formula & symmetry & case & theory & remark & result \\
\hline
AlB2-type MgB2 & P6/mmm & dilute Ni solute & r²SCAN & - & Mg-site substitutional solution enthalpy of Ni 0.72 eV; E_sol(Ni_Mg) at the solubility limit 1.33 eV; volume change per Ni atom substituting for Mg -5.7 Å^3; solute–vacancy binding energy of Ni substituting for Mg 0.04 eV \\
triclinic Ti16Bi8O43 & P1 & - & r²SCAN & - & cell volume per atom 12.5 A^3/atom \\
triclinic Mn4Y3CaSrNaK2O16 & P1 & - & r²SCAN & the magnetic order is undecided & maximum local moment m_max 2.39 Bohr magnetons; magnetisation μ_0M 0.41 T; E(lowest non-FM order) − E(FM) 0.0 meV per magnetic atom \\
orthorhombic TiZr2Cr2O12 & Pbcn & Cu_i defect & r²SCAN & - & binding energy for single-Cu insertion 0.00 eV; volume change on inserting one Cu atom -2.7 Å^3; ΔM_tot of the cell on adding one Cu atom 1 Bohr magnetons \\
orthorhombic InBa2TlO5 & Ima2 & - & r²SCAN & - & net magnetization 0.00 Bohr magnetons per atom \\
tetragonal Ta9S5 & P4/nmm & - & r²SCAN & - & shear modulus G 53 GPa; Young's modulus E 128 GPa \\
rhombohedral ordered Ba0.5Sr0.5Te0.5S0.5 & R3m & - & HSE06+D3 & - & formation energy per atom -2.21 eV/atom \\
trigonal Cu2SrGeSe2S2 & P3121 & carriers: holes & HSE06 with spin-orbit coupling where it matters, averaged at 300 K, over all directions & - & HSE06 mean hole effective mass m_h* 0.99 m_e \\